Computed values

Within r2SCAN+SOC, monoclinic C₈H₆ClNO (space group P2₁/c, #14) is found to have a r²SCAN energy gap with spin-orbit interaction of 3.44 eV.
rhombohedral BaZr₄Te₈ (space group R3̄m, #166) was studied in r2SCAN+rVV10, where its unscreened Drude ħω_p equals 2.59 eV, its lowest principal unscreened plasma frequency equals 0.63 eV, its position of the lowest plasmon resonance equals 15.27 eV, its percentage of solar radiation absorbed by an opaque slab equals 67 %, its daylight transmittance of a 10 nm film equals 71 % and its width of the energy range where the principal components of Re ε differ in sign equals 0.39 eV.
Within DFT-r2SCAN, monoclinic CuSi₂P₃ (space group Cc, #9) is found to have a bulk modulus B0 of 105 GPa.
Within r2SCAN+rVV10 shifted to the HSE06 gap, monoclinic Cs₅InBr₆ (space group C2/m, #12) is found to have a photon energy at which the direct absorption coefficient reaches 1 μm⁻¹ of 4.54 eV, a theoretical excess of the optical onset over the energy gap of 0.01 eV, a photon energy at which the direct absorption coefficient reaches 10 μm⁻¹ of 4.64 eV, an absorption coefficient at 589 nm from direct transitions of 0.00 per μm and an ideal solar conversion efficiency of a 0.5 micron thick PV cell without phonon-assisted absorption of 0.0 %.